First-principles data

| Formula | Symmetry | Functional | Bulk elastic modulus [GPa] |
|---|---|---|---|
| SrCa2SnSe4 | No. 10 | r2SCAN+rVV10 | 52 |
| Ag6F5 | No. 12 | DFT (r2SCAN) | 78 |
| In2S5 | Cc | r2SCAN+rVV10 | 30 |
| NiMn(PO4)2 | No. 146 | r2SCAN+U | 133 |
| Cu2AuSiSe4 | No. 121 | DFT (r2SCAN) | 73 |
| trigonal Li2ZrF6 | - | DFT (r2SCAN) | 66 |
| Ca2MnN2 | No. 12 | DFT (r2SCAN) | 85 |
| BaPtAuAl5 | No. 44 | DFT (r2SCAN) | 81 |
| C6H16N6NiS2 | No. 2 | r2SCAN+rVV10 | 16 |
| Ag2Cr2GeS6 | No. 12 | DFT (r2SCAN) | 41 |
| Zr3TaCo8 | No. 160 | DFT (r2SCAN) | 181 |
| Ru2Si | Pnma | DFT (r2SCAN) | 281 |
| ZrTiBi4 | No. 97 | r2SCAN+rVV10 | 82 |
| BaNiAs | No. 198 | DFT (r2SCAN) | 67 |
| ScRe2O6 | No. 14 | DFT (r2SCAN) | 250 |
| Zr4TaGa3 | No. 140 | DFT (r2SCAN) | 126 |
| TiNi3Zn2 | No. 164 | DFT (r2SCAN) | 173 |
| TmNi2Si2 | No. 139 | DFT (r2SCAN) | 152 |
| Cs2AgInCl6 double perovskite | Fm-3m | r2SCAN+rVV10 | 34 |
| TaNi2Te2Se | No. 11 | r2SCAN+rVV10 | 35 |
| Zn5SeS4 | No. 119 | DFT (r2SCAN) | 76 |
| SrLa2Co | No. 160 | DFT (r2SCAN) | 22 |
| HfGaAl | No. 74 | DFT (r2SCAN) | 128 |
| ScPt8 | No. 139 | DFT (r2SCAN) | 246 |